DFT results

| compound | space group | method | result |
|---|---|---|---|
| CaNH | Pnma | evGW0 from PBE | smallest direct gap from eigenvalue self-consistent GW0 4.44 eV |
| RbAg₃S₂ | P-3m1 | r²SCAN | heat of formation -0.50 eV atom⁻¹ |
| BaSnP2Se6 | P21 | r2SCAN+rVV10 | maximum thickness-shear electromechanical coupling coefficient k² 4.1 %; largest thin-film transverse piezoelectric coefficient e31,f 0.38 C/m2; max. harvester FoM e31,f²/ε 0.9 GPa |
| Li₇Cr₂O₆F₃ | C2/m | derived from harmonic phonons (r2SCAN+U, with PBEsol+U's Born charges) | volumetric specific heat at 298 K from r2SCAN+U harmonic phonons 3.78 MJ/(m³·K) |